formula	space group	system	method	lowest Γ-point phonon frequency excluding acoustic modes (imaginary reported as negative) [cm⁻¹]
SnSeS	P2/m, monoclinic	-	r2SCAN+D3(BJ)	69.16
AlGa₂Te₃	C2/m, monoclinic	-	r2SCAN+D3(BJ)	42.28
MoTa₂N₃	R32, rhombohedral	under uniaxial strain of -1% in the [0001] direction	HSE06	186.8
Zn₂SnTl₂Te₄	C2/m, monoclinic	-	LDA	33.16
CdBr₂	P3m1, trigonal	-	HSE06+D3(BJ)	17.86
CoB	P-6m2, hexagonal	-	HSE06	555.0
Pt4NbV3	I4/mmm	-	SevenNet-0 (machine-learned potential)	-94.74
Ge2Sn5Si	Cmm2	-1.5% biaxial strain in the (001) plane	PBEsol	38.79